{"formula": "TaNb5N6", "sg": "Pmm2", "case": "+0.5% biaxial strain in the (100) plane", "xc": "PBEsol", "first-shell Ta bond distance (max.) [Å]": 2.213, "lattice strain Δd/d0 of the (100) planes [%]": -0.363}